Calculations on KNdO2 (R-3m) (+1% biaxial strain in the (10-10) plane) with DFT-PBEsol yield an ε⊥ (normal to the (101̄0) plane) of -0.442 %.

Calculations on ZnCePO (R3̄m, No. 166) (+0.75% biaxial strain in the (10-10) plane) with DFT-PBEsol yield an ε⊥ (normal to the (101̄0) plane) of -0.502 %.

Calculations on GaIn₃AsSb₃ (R3m, No. 160) (+0.8% biaxial strain in the (10-10) plane) with DFT-PBEsol yield an ε⊥ (normal to the (101̄0) plane) of -0.651 %.

With DFT-HSE06, we obtain for ordered Hg₀.₅Zn₀.₅O (R3̄m, No. 166) (-2.4% biaxial strain in the (10-10) plane) (remark: doubtful: a label or description may not fit the structure that was computed) an ε⊥ (normal to the (101̄0) plane) of 1.390 %.